Computed values

We ran band alignment in DD-RSH-CAM (as a correction to r²SCAN+rVV10) on the (101) facet of Na4MoO4Te (space group P-42m) (against: GaAs) and found that its DD-RSH-CAM conduction band offset relative to GaAs is 2.54 eV, its DD-RSH-CAM Ev(GaAs) − Ev is 0.21 eV and its minimum carrier injection barrier from GaAs (DD-RSH-CAM) is 0.21 eV.